crystal; symmetry; system; method; remark; result; measured
PdTe2 (palladium ditelluride); -; film with its surfaces parallel to the (10-10) planes, ≈10-Å-thick layer; DFT-r2SCAN; doubtful; DOS near EF (about ±0.2 eV) 0.256 states/eV per atom; -
TiSi (titanium monosilicide); Cmmm; (010) facet, 4.1 Å thick layer; PW91; -; DOS near EF (about ±0.2 eV) 0.502 states/eV per atom; -
AuCu3-type YIn3; -; (111) facet, 5.4 Å thick layer; DFT (LDA); doubtful; DOS near EF (about ±0.2 eV) 0.697 states/eV per atom; -
rhombohedral Sb; R-3m; (0001) surface, 14.7 Å film; r²SCAN+D3(BJ); -; DOS near EF (about ±0.2 eV) 0.094 states/eV per atom; -
SrAl4; I4/mmm; (100) facet, 13.2 Å thick layer; DFT-PBEsol; -; DOS near EF (about ±0.2 eV) 0.301 states/eV per atom; -
Hf2CN; R-3m; -; PW91; -; "DOS near EF (about ±0.2 eV) 0.217 states/eV per atom; average electron speed at the Fermi level 9.292 10⁵ m/s"; -
Pt2Si (diplatinum silicide); I4/mmm; (100) facet, 5.9 Å thick layer; DFT-PBE; doubtful; DOS near EF (about ±0.2 eV) 0.379 states/eV per atom; -
WMoSi4; C2/m; -; DFT (LDA); -; DOS near EF (about ±0.2 eV) 0.083 states/eV per atom; -
NbWMo; Fmm2; (010) facet, 4.5 Å thick layer; DFT-PBE; -; DOS near EF (about ±0.2 eV) 1.037 states/eV per atom; -
TiMoSi2; P21/m; (010) surface, 4.0 Å film; DFT-PBE; -; DOS near EF (about ±0.2 eV) 0.724 states/eV per atom; -
LaNi2Si; R-3m; (11-20) facet, 4.0 Å thick layer; DFT (LDA); -; DOS near EF (about ±0.2 eV) 1.029 states/eV per atom; -
CuSe; P63/mmc; -; DFT-PBEsol; -; DOS near EF (about ±0.2 eV) 0.620 states/eV per atom; -
omega-phase titanium; -; (11-20) facet, 11.4 Å thick layer; DFT-r2SCAN; -; DOS near EF (about ±0.2 eV) 1.349 states/eV per atom; -
TaSiAs; P4/nmm; (100) surface, 7.0 Å film; r²SCAN+rVV10; -; DOS near EF (about ±0.2 eV) 0.584 states/eV per atom; -
CoCu; R-3m; -; DFT-PBE; -; "DOS near EF (about ±0.2 eV) 0.915 states/eV per atom; average electron speed at the Fermi level 3.599 10⁵ m/s; spin polarisation of the electronic states near the Fermi level -63.00 %; largest atomic spin magnetic moment 1.637 μB"; -
Au; Fm-3m; (110) surface, 8.7 Å film; PW91; -; DOS near EF (about ±0.2 eV) 0.320 states/eV per atom; -
Pd2BiSb; P-6m2; -; DFT-PBE; -; "DOS near EF (about ±0.2 eV) 0.489 states/eV per atom; average electron speed at the Fermi level 7.843 10⁵ m/s"; -
MoFe2B4; Immm; (001) facet, 18.8 Å thick layer; optB86b-vdW; -; "DOS near EF (about ±0.2 eV) 0.525 states/eV per atom; spin polarisation of the electronic states near the Fermi level -52.82 %; largest atomic spin magnetic moment 1.621 μB"; -
D023-ZrGa3; I4/mmm; -; DFT-PBE; -; DOS near EF (about ±0.2 eV) 0.257 states/eV per atom; -
ScNbPS2; R3m; freestanding sheet, 2-layer; DFT-PBE; -; DOS near EF (about ±0.2 eV) 0.439 states/eV per atom; -
CoPd; R-3m; -; DFT-PBE; -; "DOS near EF (about ±0.2 eV) 1.179 states/eV per atom; average electron speed at the Fermi level 3.343 10⁵ m/s; spin polarisation of the electronic states near the Fermi level -76.33 %; largest atomic spin magnetic moment 1.933 μB"; CoPd (phase not stated): ordered moment 1.97 μB (for Co, neutron diffraction)
B32 sodium thallide; -; (001) facet, 15.0 Å thick layer; DFT-PBEsol; doubtful; DOS near EF (about ±0.2 eV) 0.471 states/eV per atom; -
PdIr; R-3m; (10-11) surface, 4.7 Å film; RPBE; -; DOS near EF (about ±0.2 eV) 1.363 states/eV per atom; -
gupeiite (triiron silicide); -; (110) facet, 5.9 Å thick layer; DFT-PBE; -; "DOS near EF (about ±0.2 eV) 0.951 states/eV per atom; spin polarisation of the electronic states near the Fermi level -38.56 %; largest atomic spin magnetic moment 2.598 μB"; -
Fe3Co; Cmmm; (010) facet, 4.0 Å thick layer; DFT-PBE; -; "DOS near EF (about ±0.2 eV) 1.010 states/eV per atom; spin polarisation of the electronic states near the Fermi level -56.11 %; largest atomic spin magnetic moment 2.733 μB"; -
TiRuNiAl; P4mm; (110) facet, 4.3 Å thick layer; DFT-PBE; -; DOS near EF (about ±0.2 eV) 0.741 states/eV per atom; -
TiGeSi; Fdd2; (100) surface, 3.7 Å film; DFT-PBEsol; -; DOS near EF (about ±0.2 eV) 0.609 states/eV per atom; -
TiSn2Se6; C2/m; -; DFT-r2SCAN; -; DOS near EF (about ±0.2 eV) 0.179 states/eV per atom; -
face-centered cubic ruthenium; -; (001) facet, 15.2 Å thick layer; DFT-PBEsol; -; DOS near EF (about ±0.2 eV) 1.349 states/eV per atom; -
CoNiIn2; P4/mmm; (110) facet, 8.6 Å thick layer; DFT (LDA); -; "DOS near EF (about ±0.2 eV) 0.741 states/eV per atom; spin polarisation of the electronic states near the Fermi level -10.87 %; largest atomic spin magnetic moment 0.367 μB"; -
TiNiSi2; Pmn21; (100) facet, 7.6 Å thick layer; vdW-DF2; -; DOS near EF (about ±0.2 eV) 0.476 states/eV per atom; -
Ag2CuSn; Pmn21; -; DFT-PBE; -; DOS near EF (about ±0.2 eV) 0.267 states/eV per atom; -